First-principles data

amorphous oxide of In and Ga in the atomic ratio 1:2, O atom (bonded to 1 In and 2 Ga at 1.86 to 2.13 Å), quenched, defect-free, sample ID 8 by r²SCAN with semicore states (remark: such values missed their lab check; a learned potential made the glass) => ¹⁷O NMR quadrupolar coupling parameter C_Q 5.36 MHz
the reaction Zr(C2H4)I3* → ZrI3* + C2H4* on Al-terminated D023-ZrAl3(110) by optB88-vdW//rev-vdW-DF2 (remark: this method puts whole depositions too far uphill) => reaction energy E_rxn, non-interacting separate adsorbates 0.32 eV
amorphous HfO2 film surface carrying 6.7 fluorine atoms per nm², ligand transfer F* + SiCl3(CH3) → Cl* + SiFCl2(CH3), which hands Cl to a top Hf atom (originally bonded to 5 F and 1 O), in-plane supercell area: 1.19 nm2 by transition-state theory on RPBE//r²SCAN+rVV10 (remark: r2SCAN+rVV10 missed its lab check on barriers; one patch of a glass that a learned potential made; the barrier may be largely the molecule's release from another site; the surface is metastable, as it has a lower form) => log10 of the rate in s⁻¹ at which a free site reacts over the barrier with the gas at 1 Torr, 150 °C -13.6, log10 of the rate in s⁻¹ at which a free site reacts over the barrier with the gas at 1 Torr, 250 °C -11.0, log10 of the rate in s⁻¹ at which a free site reacts over the barrier with the gas at 1 Torr, 350 °C -9.2
clean Ti(0001), surface Ti atom (bonded to 9 Ti, and to Cl of the adsorbate; 0.1 Å below the adsorbate-free surface's top heavy atom; one of 4 alike) beside reacted HfCl4 (split into Cl2Hf (on Ti) and 2 × Cl (on Ti)), adsorbed at an areal density of 0.84/nm² by RPBE ΔSCF on r²SCAN+rVV10 geometries (remark: its lab check passed, but had no case like this; other products may be lower) => Ti 2p3/2 BE (vs. EF, one-point calibration to experiment) 453.73 eV, EB(Ti 2p3/2) − EB(substrate Ti 2p3/2) -0.01 eV
Mo (space group Im-3m), C-P pair (interstitial C and P on Mo's site), 108-site supercell, 2.76 Å apart, sharing no host neighbours, C beside 5 Mo by RPBE on rescaled r²SCAN geometries (remark: not checked against measurements; the interaction reaches far, so further shells and periodic images may matter) => binding energy Eb (positive values indicate an attractive interaction) -0.476 eV
freestanding (0001)-oriented film of wurtzite ZnO (P63mc, 7 cation layers thick), 2×2 cell, with 2 × (OH⁻ added on the positive face and H⁺ added on the negative face), doped with 1 In for Zn and 1 N for O per 36 Å² cell, dopants in the outermost cation layer at the polarization's negative face by r²SCAN+rVV10 (remark: not checked against measurements) => solution energy (taking up bixbyite In2O3 and NH3 and giving off wurtzite ZnO and H2O) 1.228 eV per In
elementary step CH3Cl* + * → CH3* + Cl* on Rh(100) by harmonic transition-state theory on optB88-vdW//rev-vdW-DF2 (remark: the same calculation in rev-vdW-DF2 missed its lab check on barriers) => log10 k_fwd (s⁻¹) at 200 °C 6.6, log10 k_fwd (s⁻¹) at 300 °C 7.8, log10 k_fwd (s⁻¹) at 400 °C 8.6, base-10 logarithm of the per-site reverse rate constant in s⁻¹ at 300 °C and unit coverages -4.4, log10 of the reaction probability per gas-surface collision at 300 °C -1.6
a single Ga adatom on bare NiSi(010), in the setting Pnma, whose b is the shortest axis by r²SCAN+rVV10 (remark: this method missed its lab check on barriers; probably depends on the cell's size; the thin slab distorts; the surface is metastable, as it has a lower form) => Ed (hopping, easiest direction) 0.547 eV, adatom migration barrier for hopping in the second most favourable direction 1.041 eV
GaSb(110) at zero adsorbate coverage, etch step (*F)2GaF2 → the surface without it + GaF3(g) (GaF3 leaving; once the site has reacted with 3 F2), in-plane supercell area: 1.58 nm2 by HSE06-D3(BJ)//r²SCAN+rVV10 (remark: not checked against measurements; its electronic state is in doubt; other bonds change too) => reaction energy with the separated products as the final state 1.34 eV
cobalt monosilicide (space group P213), V_Si–He complex, He adjacent to 7 Co and 6 Si, E_f(vacancy) included, reference states: He gas for the solute, pure Si for the removed atom by PBEsol on rescaled r²SCAN geometries (remark: not checked against measurements) => solution energy E_sol excluding zero-point energy 5.05 eV, zero-point-corrected dissolution energy (zero-point term from r²SCAN) 5.15 eV
Si–N bond cleavage in Si(CH2SiH3)(OH)2-NHSiH3 (SiCN cluster model) by HO2⁻ in aqueous solution with the anion's O–O bond left intact, 3 extra explicit H2O, [etchant] = 1 M, associative pathway by r²SCAN-D4/SMD//B3LYP-D4 (remark: this method missed its lab check; ωB97M-V's Si-N barriers are far below those from measured etch rates) => Gibbs free energy barrier at 25 °C (largest rise from the reactants or any preceding minimum) 52.6 kJ mol⁻¹, log10 of the per-bond transition state theory rate in s⁻¹ at 25 °C in 1 M etchant 3.6
TiO2-terminated (001) face of tetragonal SrTiO3, bare to begin with, after each of 9.9 O per nm² is replaced by 2 F, in-plane supercell area: 1.21 nm2 by r²SCAN+rVV10 (remark: a rebuilt layer, which a real surface needn't reach; the slab may be too thin) => highest occupied state of the slab's upper half relative to the vacuum level -7.54 eV, local LUMO energy in the slab's upper half (vacuum level as zero) -4.66 eV
an intermediate of the gas-phase ligand exchange IrCl(CO)3 + AlI3 → IrI(CO)3 + AlClI2, singlet, with both the old and the new bonds, off the path by PW6B95-D3(BJ)//ωB97X-D3(BJ) (remark: not checked against measurements) => enthalpy at 298 K with respect to the infinitely separated reactants -104.2 kJ mol⁻¹
short-circuited Pt(111)/wurtzite AlN(0001)/Pt(111) capacitor, 8 cation planes thick, fcc Pt strained to fit the film, abrupt single-domain model, with 2/3 N added for each outermost cation at its top interface, polarized away from the top interface, at the interface that the polarization points away from by r²SCAN+rVV10 (remark: not checked against measurements; an electrode reconstructed) => areal density of N-N bonds 8.0 per nm², shortest length of N-N bonds 1.12 Å, mean length of N-N bonds 1.19 Å
(Bi, Sc) co-substituted perovskite BaTiO3 (4 Bi on Ba sites and 4 Sc on Ti sites per 8 formula units), one SQS supercell, zero stress, Cc symmetry, apc ≤ bpc ≤ cpc by DFT (LDA) (remark: the same calculation in PBEsol on the r2SCAN+rVV10 structure missed its lab check) => electronic dielectric constant along a 5.87, electronic dielectric constant ε∞ along b 5.87, ε∞ along c 5.48
bare Pd(111), intact adsorbed RuO4, coverage 0.95 per nm² by r²SCAN on r²SCAN+rVV10 geometries => work function (WF) of the surface with the adsorbed species 5.94 eV